Calculated properties

orthorhombic Ga3SbSe2Br2 [Imm2]
functional: HSE06+D3
calculated VBM–CBM gap: 1.70 eV

orthorhombic TcP3 [Pnma]
functional: DFT-HSE06
calculated VBM–CBM gap: 0.94 eV

MgCuAs [F-43m]
functional: DFT-HSE06
calculated VBM–CBM gap: 0.14 eV

tetragonal Lu3S4 [I4/mmm]
functional: DFT-r2SCAN
calculated VBM–CBM gap: 0.00 eV

Ba2LaGaO5 [Ima2], start: r²SCAN
functional: GW (G0W0@r²SCAN)
calculated VBM–CBM gap: 5.90 eV

monoclinic thallium pertechnetate [P2_1/c]
functional: DFT-HSE06
calculated VBM–CBM gap: 3.24 eV

monoclinic GaAl2AsS3 [Cm], start: r²SCAN
functional: GW (G0W0@r²SCAN)
calculated VBM–CBM gap: 2.70 eV

cubic CsZn4Sb3 [P-43m]
functional: DFT-r2SCAN
calculated VBM–CBM gap: 0.00 eV